Within PBEsol, a neutral cadmium-on-indium antisite defect in orthorhombic CdInGaO<sub>4</sub> in Imma (28-atom cell, chemical potentials of the pure elements) (remark: doubtful: it includes the strain energy of another functional's geometry) is found to have a ΔE<sub>f</sub> of 2.69 eV.

Within MACE-MPA-0 (machine-learned potential), a neutral nitrogen vacancy (site 2 of 4) in monoclinic YGaSc<sub>4</sub>N<sub>6</sub> in P2/m (24-atom cell, chemical potentials of the pure elements) is found to have a ΔE<sub>f</sub> of 3.53 eV.